First-principles data

Cd3HgSe2Te2 (Pmm2), -3% biaxial strain in the (001) plane, other dimensions held by DFT-LDA -> strain energy 21.07 meV atom⁻¹, direction-averaged in-plane stress σip (positive for tension) -3.819 GPa
boron nitride (P-6m2), +2% biaxial strain in (0001), no Poisson relaxation by GFN1-xTB (tight binding) -> strain energy 23.43 meV atom⁻¹, direction-averaged in-plane stress σip (positive for tension) 19.30 GPa
TiSiO4 (Cmmm) by GGA-PBEsol (remark: doubtful) -> average ε∞ 5.740
Re3Mn3Pt2 (Amm2) by PET-OMat-S (machine-learned potential) -> lowest optical phonon frequency at Γ (imaginary shown as negative) 99.16 1/cm